According to r2SCAN, the Hf-for-Si substitution in the near-interface region of SiO2 on polar-oriented 4H-SiC (2.5 Å into the amorphous SiO2 from interface 2, the C face, (000-1), of 4H-SiC against SiO2, at a site bonded to 1 C + 3 O) (remark: one site in one model; a metastable level in HSE06; includes a wider rearrangement of the stack; its rebonding leaves an atom further out short of a bond; the same calculation in HSE06 missed its lab check) has a defect level (+1/0) above EV of 4H-SiC of 1.33 eV and a defect level (0/-1) above EV of 4H-SiC of 0.72 eV.